Calculated properties

formula & symmetry & case & theory & remark & result \\
\hline
beta-Ga$_2$O$_3$ & - & substitutional lead on the gallium site, octahedral Ga site, charge +1, no free-carrier scattering, averaged over directions & r2SCAN + T-matrix and Boltzmann transport & this method missed its lab check on dopants that give free carriers; the defect's scattering is probably a little low & lattice thermal conductivity at 300 K (1e17 defects/cm³) 18.7 W/(m K); lattice thermal conductivity at 300 K (1e18 defects/cm³) 18.6 W/(m K); lattice thermal conductivity at 300 K (1e19 defects/cm³) 17.8 W/(m K); lattice thermal conductivity at 300 K (1e20 defects/cm³) 14.0 W/(m K); lattice thermal conductivity at 300 K (1e21 defects/cm³) 7.50 W/(m K) \\
3C-SiC & F$\bar{4}$3m & substitutional calcium on the carbon site, charge +2, Ca relaxed off the site, no free-carrier scattering, 1e20 defects/cm³ & r2SCAN + T-matrix and Boltzmann transport & this method missed its lab check on dopants that give free carriers; may not be converged in the phonon mesh & lattice thermal conductivity at 300 K (with only the defect's mass change) 340 W/(m K) \\
monoclinic HfO$_2$ & P2$_1$/c & substitutional boron on the hafnium site, charge +3, B relaxed off the site, like an interstitial beside a vacancy, no free-carrier scattering, 1e20 defects/cm³, axes a < b < c & HSE06 (partly with r2SCAN force constants) + T-matrix and Boltzmann transport & the same calculation in r2SCAN missed its lab check on dopants that give free carriers; the defect's scattering is probably a little low; the host's anharmonic force constants fit less well than usual & lattice thermal conductivity at 300 K (along a) 9.36 W/(m K); lattice thermal conductivity at 300 K (along b) 9.55 W/(m K); lattice thermal conductivity at 300 K (perpendicular to a and b) 8.13 W/(m K) \\
AlN & - & substitutional ruthenium on the aluminum site, charge -2, 3 unpaired electrons, no free-carrier scattering, averaged over directions & r2SCAN + T-matrix and Boltzmann transport & this method missed its lab check on dopants that give free carriers; the defect's scattering is probably a little low; leaves out scattering by the defect's spin or reorientation & lattice thermal conductivity at 300 K (1e17 defects/cm³) 342 W/(m K); lattice thermal conductivity at 300 K (1e18 defects/cm³) 326 W/(m K); lattice thermal conductivity at 300 K (1e19 defects/cm³) 250 W/(m K); lattice thermal conductivity at 300 K (1e20 defects/cm³) 107 W/(m K); lattice thermal conductivity at 300 K (1e21 defects/cm³) 31.0 W/(m K) \\
β-Si$_3$N$_4$ & P6$_3$/m & substitutional arsenic on the silicon site, charge -3, As relaxed off the site, like an interstitial beside a vacancy, no free-carrier scattering, averaged over directions & PBEsol (partly with r2SCAN force constants) + T-matrix and Boltzmann transport & the same calculation in r2SCAN missed its lab check on dopants that give free carriers; the defect's scattering is probably a little low; this method makes the pure crystal's conductivity far too high & lattice thermal conductivity at 300 K (1e17 defects/cm³) 162 W/(m K); lattice thermal conductivity at 300 K (1e18 defects/cm³) 155 W/(m K); lattice thermal conductivity at 300 K (1e19 defects/cm³) 115 W/(m K); lattice thermal conductivity at 300 K (1e20 defects/cm³) 48.6 W/(m K) \\
rhombohedral ZnInGaO$_4$ & R3m & substitutional gold on the gallium site, ordered model, neutral, 1e20 defects/cm³ & PBEsol (partly with r2SCAN force constants) + T-matrix and Boltzmann transport & the same calculation in r2SCAN missed its lab check; the real, disordered material conducts heat much less well & lattice thermal conductivity at 300 K (along c) 12.4 W/(m K) \\